Q: What does BLYP give for orthorhombic Ti3TaC3 (Cmcm, no. 63) (remark: doubtful: it includes the strain energy of another functional's geometry)?
A: The formation energy is -0.86 eV/atom.

Q: What does PET-OMAD-S (machine-learned potential) give for Sn2Ge5S7 (R-3m)?
A: The lowest optical phonon at the zone centre (negative if imaginary) is -77.51 cm⁻¹.

Task: estimate the r2SCAN+SOC result for tetragonal CdRhSi2 (P4/nmm, no. 129) (at the lattice parameters of ZnRhSi2).
Answer: density of states within about 0.2 eV of the Fermi level 0.254 states/eV per atom

Q: What does MN15-L give for hexagonal RbZrBr3 (P63/mmc, no. 194)?
A: The density of states within about 0.2 eV of the Fermi level is 0.511 states/eV per atom.

Task: estimate the PET-OMat-S (machine-learned potential) result for orthorhombic CoNiAl2 (Amm2, no. 38) (remark: without LO-TO splitting).
Answer: highest zone-center phonon frequency 408 cm-1

Task: estimate the MS-PBEl result for monoclinic Y3ScGeBiSe2 (Pm, no. 6) (remark: doubtful: it includes the strain energy of another functional's geometry).
Answer: formation energy -1.36 eV/atom

Task: estimate the PET-OMat-S (machine-learned potential) result for Sc4As2SbSe (P2/m) (+3.6% biaxial strain in the (001) plane, other dimensions held).
Answer: energy relative to the unstrained cell 28.91 meV/atom and mean in-plane stress, positive in tension 5.519 GPa

Q: What does HSEsol give for NbTiW4CN5 (Pm)?
A: The theoretical band gap is 0.00 eV.

Q: What does DFT (PBEsol) give for TaW2C2 (P63/mmc)?
A: The volume is 12.3 Å³/atom.

Q: What does r2SCAN meta-GGA give for FeGaO3 (P63/mmc) (spins parallel)?
A: The volume is 10.5 Å³/atom.

Task: estimate the HSE06+D3 result for rhombohedral Sb2Sc2Se3Te3 (R3m, no. 160).
Answer: theoretical band gap 0.88 eV

Task: estimate the DFT-LDA result for hexagonal Fe2CoPt (P-6m2, no. 187).
Answer: net magnetic moment 1.75 μB/atom

Task: estimate the DFT (PBEsol) result for CsCr5Se8 (C2/m) (at 0.5 GPa).
Answer: largest spin moment on one atom 2.948 μB

Q: What does HSE06 hybrid DFT give for trigonal Pb5HgSe3Te3 (P3m1, no. 156)?
A: The theoretical band gap is 0.85 eV.

Q: What does r2SCAN meta-GGA give for orthorhombic Pt3Ag5 (Cmmm, no. 65)?
A: The shear modulus (Hill average) is 36.61 GPa, the Young's modulus (Hill average) is 101.6 GPa, the energy relative to the R-3m structure is 46.15 meV/atom, the Poisson's ratio (Hill average) is 0.388, the longitudinal speed of sound in a polycrystal is 3.754 km/s and the transverse speed of sound in a polycrystal is 1.605 km/s.

Task: estimate the PET-OMat-S (machine-learned potential) result for tetragonal V4Re (I4/m, no. 87).
Answer: volume 13.7 Å³/atom

Task: estimate the SevenNet-l3i5 (machine-learned potential) result for hexagonal Mn6BGe2 (P-62m, no. 189) (remark: doubtful: it relaxed to a cell whose proportions differ from the given one's by over 8%).
Answer: bulk modulus 149 GPa

Task: estimate the MS-B86bl result for hexagonal Sc3RhCu2Al3 (P-62m, no. 189).
Answer: volume 17.1 Å³/atom

Task: estimate the GLLB-SC result for cubic TiRuAl2 (F-43m, no. 216) ((111)-plane biaxial strain: +0.75%).
Answer: hole mass (harmonic mean over directions) 0.621 m_e

Task: estimate the HSEsol result for tetragonal NdNiO2 (P4/mmm, no. 123) (remark: doubtful).
Answer: theoretical band gap 0.00 eV

Q: What does HSE06 hybrid DFT give for tetragonal Ta3Ir4Al (P4/mmm, no. 123)?
A: The theoretical band gap is 0.00 eV.

Task: estimate the SevenNet-l3i5 (machine-learned potential) result for Mg2HgSSe2 (Cmc21).
Answer: bulk modulus 46 GPa

Q: What does DFT (PBEsol) give for tetragonal Mn3N2 (I4/mmm, no. 139) ([001] axis strained uniaxially by -1.5%) (remark: not the ground state)?
A: The mean transverse strain is 0.425 %.

Task: estimate the r2SCAN meta-GGA result for Fe3Zn (Immm).
Answer: formation energy 0.03 eV/atom

Q: What does r2SCAN meta-GGA give for monoclinic Ru6Al2GaB6 (C2/m, no. 12)?
A: The density of states within about 0.4 eV of the Fermi level is 0.304 states/eV per atom.

Q: What does TASK give for orthorhombic C6H2Cl2N2O (P212121, no. 19) (remark: doubtful)?
A: The mean electron effective mass is 5.37 m_e.

Task: estimate the GW (G₀W₀@r2SCAN) result for trigonal SrSbAsO6 (P-31m, no. 162).
Answer: theoretical smallest direct gap 5.621 eV

Task: estimate the rev-vdW-DF2 result for rhombohedral N (R-3c, no. 167) (+3.6% shear deformation between [1-100] and [11-20]).
Answer: energy relative to the unstrained cell 0.136 meV/atom and shear stress 0.053 GPa

Q: What does r2SCAN meta-GGA give for cubic V7Rh (Im-3m, no. 229)?
A: The bulk modulus is 213 GPa.

Task: estimate the DFT (PBEsol) result for Li2Ga2Se3Te (C2).
Answer: transverse speed of sound in a polycrystal 1.902 km/s and elastic Debye temperature 218.0 K

Task: estimate the WC result for monoclinic Ag2As2S7 (C2/m, no. 12) (at the lattice parameters of Ag2P2S7).
Answer: density of states within about 0.4 eV of the Fermi level 0.623 states/eV per atom

Task: estimate the revTPSS result for orthorhombic CaAu5Si2 (Immm, no. 71) (remark: doubtful: it includes the strain energy of another functional's geometry).
Answer: formation energy -0.30 eV/atom